{"compound": "nitrogen impurity diffusion along the Σ7 [-111](321) STGB of FCC iridium", "method": "r2SCAN", "remark": "this method missed its lab check", "segregation energy from the Ir lattice interior, most stable bulk site as reference (negative = stable segregation) [eV]": -1.08}